Q: What does HSE06 give for an Ag-for-Au substitution in Au2Cu3 [P4/m, no. 83] (sublattice concentration 1/12)?
A: The density of states within about 0.4 eV of the Fermi energy is 0.224 states/eV per atom.

Task: estimate the MACE-MPA-0 (machine-learned potential) result for CdCoMnSi [P4mm, no. 99].
Answer: C44 74.50 GPa, Poisson's ratio ν_H in the Hill approximation 0.267, longitudinal sound velocity v_l (polycrystalline) 4.997 km/s, shear sound speed (polycrystalline) 2.815 km/s and Debye temperature Θ_D from the average sound velocity 389.6 K

Task: estimate the r2SCAN result for the (100) facet of ClHgTl [P4/nmm, no. 129] (8.7 Å slab).
Answer: electron affinity χ 3.52 eV

Q: What does BEEF-vdW give for the (10-10) surface of Sc2AuAl3 [P63/mmc] (13.9 Å film)?
A: The density of states within about 0.2 eV of the Fermi energy is 0.853 states/eV per atom.

Task: estimate the MACE-MPA-0 (machine-learned potential) result for the (110) facet of In2MgSc3 [P4/mmm, no. 123] (10.0 Å slab).
Answer: surface energy per unit area 0.95 J m-2

Task: estimate the r2SCAN+SOC result for BiPd6Zr [P4/mmm, no. 123].
Answer: density of states within about 0.4 eV of the Fermi energy 0.404 states/eV per atom

Q: What does PBEsol give for the (001) surface of Sr4Sn2Bi5 [P2/m] (9.9 Å film)?
A: The density of states within about 0.2 eV of the Fermi energy is 0.608 states/eV per atom.

Task: estimate the r2SCAN+SOC result for a neutral H interstitial in HfRh2Zn [Fm-3m] (32-atom cell).
Answer: density of states within about 0.4 eV of the Fermi energy 0.315 states/eV per atom

Task: estimate the r2SCAN result for the (11-20) facet of BeCdHgS3 [P3m1, no. 156] (5.8 Å slab).
Answer: surface energy per unit area 0.25 J m-2

Q: What does rVV10 give for a sheet of InGa3Se4 [P2/m] (2 layers)?
A: The directionally averaged hole effective mass (harmonic mean) is 1.667 m0.

Task: estimate the BEEF-vdW result for Mg2NiO2S2 [Cmmm, no. 65].
Answer: heat of formation -1.28 eV atom⁻¹

Q: What does r2SCAN give for Ca2Pt4Sn3Zn [P-4m2, no. 115]?
A: The density of states within about 0.4 eV of the Fermi energy is 0.486 states/eV per atom.

Task: estimate the PBEsol result for Zr substituting for Hf in HfRhNiZn [I-4m2] (1 in 8).
Answer: density of states within about 0.4 eV of the Fermi energy 0.387 states/eV per atom

Task: estimate the r2SCAN result for Sn substituting for Si (site 2 of 2) in YSi3 [I4/mmm] (1 in 24).
Answer: energy of substitution 0.64 eV

Task: estimate the r2SCAN result for the neutral Al vacancy (site 4 of 4) in Al4AsIn2Sb5 [P1, no. 1] (24 atoms/cell).
Answer: average outward movement of the atoms coordinating the defect site -0.291 Å and max. displacement of host atoms 0.336 Å

Task: estimate the LDA result for a Cl-for-S substitution in Ag2CuS4Sb [I-42m, no. 121] (sublattice concentration 1/16).
Answer: density of states within about 0.4 eV of the Fermi energy 0.335 states/eV per atom

Task: estimate the LDA result for a (110)-oriented film of Ag7Pt3 (t_film ≈ 9 Å, surface ∥ parent {111}_cubic, outermost Ag → Hg).
Answer: electron work function 3.88 eV

Task: estimate the vdW-DF2 result for the (100) facet of GaMnPd2 [I4/mmm, no. 139] (7.9 Å slab) (remark: doubtful).
Answer: DOS spin polarization near E_F -13.91 %

Task: estimate the PBEsol result for a neutral Si vacancy in Ba2PtSi [R3m] (28-atom cell).
Answer: density of states within about 0.4 eV of the Fermi energy 0.804 states/eV per atom

Task: estimate the r2SCAN result for a neutral Cu vacancy in Pt3Cu2Al10 [C2/m] (45-atom cell).
Answer: average outward movement of the atoms coordinating the defect site -0.006 Å and max. displacement of host atoms 0.037 Å

Task: estimate the SOGGA result for the (110) facet of CN3Nb2Ti2 [P4/mmm, no. 123] (8.6 Å slab).
Answer: density of states within about 0.2 eV of the Fermi energy 0.457 states/eV per atom

Task: estimate the PBEsol result for Au2HgSSiTe3 [Cm, no. 8] (remark: doubtful: the gap is so narrow that the bands may be crossed or inverted).
Answer: calculated E_g 0.09 eV

Q: What does r2SCAN give for the (001) facet of AuLa2 [Pnma, no. 62] (14.1 Å slab)?
A: The calculated E_g is 0.00 eV.

Q: What does optB88-vdW give for a P-for-Se substitution (next to 1 Pt and 2 Sn) in PtSe6Sn2 [C2/m, no. 12] (sublattice concentration 1/18)?
A: The calculated highest occupied to lowest unoccupied eigenvalue gap is 0.000 eV.